Simulation summary

r2SCAN meta-GGA run on Ag₂CaF₈Ga [No. 10] finished: saturation magnetisation μ_0M_s = 0.067 T
r²SCAN+U+rVV10 run on AgCl₉Mn₂Rb₃ [No. 164] finished: saturation magnetisation μ_0M_s = 0.28 T, DOS spin polarization at EF = 100 %
r2SCAN meta-GGA run on BeGd₂Ir₂ [No. 71] finished: saturation magnetisation μ_0M_s = 1.77 T, DOS spin polarization at EF = -7 %
r²SCAN+U run on NiTcF6 [R-3] finished: saturation magnetisation μ_0M_s = 0.12 T
r2SCAN meta-GGA run on Np₃P₄Zr [No. 65] finished: saturation magnetisation μ_0M_s = 0.75 T, DOS spin polarization at EF = 29 %
r2SCAN meta-GGA run on La10In3As3 [P-62m] finished: saturation magnetisation μ_0M_s = 0.012 T, DOS spin polarization at EF = -5 %
r2SCAN meta-GGA run on Li₃PaRh₂S₆ [No. 12] finished: saturation magnetisation μ_0M_s = 0.11 T, DOS spin polarization at EF = 100 %
r2SCAN meta-GGA run on Mn₃NNb₃ [No. 109] finished: saturation magnetisation μ_0M_s = 0.33 T, DOS spin polarization at EF = 28 %